Simulation summary

| crystal | symmetry | functional | computed band gap [eV] | lab value |
|---|---|---|---|---|
| chalcopyrite AgGaSe2 | I-42d | HSE06 | 1.40 | band gap 1.8 eV |
| 2H alpha-In₂Se₃ | P6₃mc | HSE06 | 1.34 | In2Se3 (α): band gap 1.35 eV |
| triclinic Cu₂NiWS₆ | P1 | r²SCAN+rVV10 | 0.25 | - |
| orthorhombic Ti₅Ge | Cmmm | r2SCAN | 0.00 | - |